## gamma-eucryptite (LiAlSiO₄), at T = 300 K
r2SCAN results
a-axis lattice thermal conductivity: 6.6 W m-1 K-1
b-axis lattice thermal conductivity: 9.7 W m-1 K-1
lattice thermal conductivity along the c axis: 7.6 W m-1 K-1